When zinc-blende CdS (space group F-43m) (under uniaxial strain of +0.8% in the [111] direction) is calculated with DFT-r2SCAN, the total energy per atom referenced to zero strain is 0.348 meV per atom and the applied uniaxial stress (σ > 0 for tension) is 0.548 GPa.
We ran DFT-PBEsol on Sr2Rh3Zn (space group R-3m) and found that its density of electronic states g(E) within roughly 0.4 eV on either side of the Fermi level is 0.899 states/eV per atom.
When CuPd2 (space group I4/mmm) is calculated with DFT-PBEsol, the density of electronic states g(E) within roughly 0.2 eV on either side of the Fermi level is 1.257 states/eV per atom, the mean magnitude of the group velocity on the Fermi surface is 3.054 10⁵ m/s, the G_H is 60.46 GPa, the Hill-averaged Young's modulus is 164.1 GPa, the C11 is 291.6 GPa and the C12 is 118.1 GPa.
When CsRb2InCl4 (space group P2/m) is calculated with PET-OMat-S (machine-learned potential), the B_0 is 14 GPa.
When Sc2Zn2AsSbO2 (space group P4mm) is calculated with DFT-r2SCAN, the crystal density is 5.614 g/cm^3, the average nearest-neighbor distance ⟨d_NN⟩ is 2.343 Å, the a-axis length is 3.845 Å, the cell parameter along the c axis is 8.991 Å and the average of the 4 shortest interatomic distances from the Sc site is 2.128 Å.
We ran DFT-r2SCAN on Sc6Sn2SiTe3 (space group C2/m) (under 1.5 GPa) and found that its a-axis length is 7.073 Å, its lattice constant b is 12.23 Å, its cell parameter along the c axis is 7.162 Å, its crystal density is 5.209 g/cm^3, its average nearest-neighbor distance ⟨d_NN⟩ is 2.809 Å and its shortest center-to-vertex distance in the Sn coordination polyhedron is 2.863 Å.
When KInSi (space group P-6m2) is calculated with GAM, the B_0 is 26 GPa.
We ran rVV10 on BeTe (space group P-3m1) and found that its mean atomic volume is 24 A^3/atom.
We ran DFT-PBEsol on CoPt2Ni (space group P2/m) (remark: without LO-TO splitting) and found that its maximum zone-center phonon frequency (no LO-TO splitting) is 255 cm⁻¹.
When AuNi2Zn (space group I-4m2) is calculated with r2SCAN+rVV10, the density of electronic states g(E) within roughly 0.2 eV on either side of the Fermi level is 1.032 states/eV per atom and the mean magnitude of the group velocity on the Fermi surface is 2.470 10⁵ m/s.
When Ru5CoAl6 (space group P4/mmm) is calculated with DFT (LDA) (remark: doubtful: it includes the strain energy of another functional's geometry), the formation energy per atom is -0.6 eV atom⁻¹.
We ran DFT-HSE06 on CuInSn (space group P4/nmm) and found that its calculated energy band gap is 0.0 eV.
When InBSb2 (space group R3m) is calculated with DFT-r2SCAN, the mean atomic volume is 25 A^3/atom.
When MgZnTe2 (space group P-4m2) is calculated with DFT-r2SCAN, the lowest ω_opt(Γ) (< 0 if imaginary) is 44.92 cm⁻¹, the direction-averaged optical dielectric constant is 6.237, the static refractive index n(0) averaged over directions is 2.497 and the optical birefringence (extraordinary minus ordinary) is -0.049.
When SnSb2Te4 (space group R-3m) ((0001) biaxial strain, ε = -2.4%) is calculated with DFT-HSE06, the calculated energy band gap is 0.4 eV.
We ran DFT-PBEsol on Na2LaBiTe3S (space group Pm) and found that its conduction-band effective mass is 0.25 m0.
We ran BEEF-vdW on YRh3Al2 (space group P6/mmm) (fixed YCu3Al2 cell) and found that its density of electronic states g(E) within roughly 0.2 eV on either side of the Fermi level is 0.632 states/eV per atom.
We ran DFT-r2SCAN on Ag4SiGeSeS5 (space group Cm) and found that its mean nearest-neighbor distance d_NN(Se) is 2.402 Å and its mean nearest-neighbor distance d_NN(S) is 2.150 Å.
When H2AlBr5 (space group P1) is calculated with MGGAC, the conduction-band effective mass is 0.50 m0.
When BaSi2 (space group P6/mmm) is calculated with DFT-r2SCAN, the density of electronic states g(E) within roughly 0.2 eV on either side of the Fermi level is 0.581 states/eV per atom, the mean magnitude of the group velocity on the Fermi surface is 5.967 10⁵ m/s and the energy difference ΔE with respect to the P-3m1 phase is 33.18 meV per atom.
When Ce6IrO12 (space group R-3) is calculated with DFT-PBEsol, the net magnetization is 0.2 μB per atom.
When MgSc2GeO6 (space group P-3m1) ((0001) biaxial strain, ε = -0.8%) is calculated with GAM, the total energy per atom referenced to zero strain is 0.265 meV per atom and the average in-plane normal stress (+ tensile, − compressive) is -1.301 GPa.
When In3GaTeS3 (space group Pm) is calculated with DFT-HSE06, the calculated E_g^dir is 2.015 eV.
We ran HISS on NaZr2AsTe2 (space group R-3m) and found that its density of electronic states g(E) within roughly 0.2 eV on either side of the Fermi level is 0.226 states/eV per atom.